Simulation summary

Compound; Symmetry; Theory; Remark; ΔE_mix vs. Cmcm BaCaZnS3 and Cmcm BaCaCdS3 [meV atom⁻¹]
ordered BaCaZn0.5Cd0.5S3; No. 38; HSE06; doubtful: it includes the strain energy of another functional's geometry; 1.476